PBE0-D3(BJ)//ωB97X-D3(BJ) gives the gas-phase dissociative electron attachment e⁻ + ZrCl3(OiPr) → ZrCl3⁻ + OiPr (remark: not checked against measurements; a ground state's spin is unsure) a thermodynamic threshold energy at 0 K of 3.67 eV.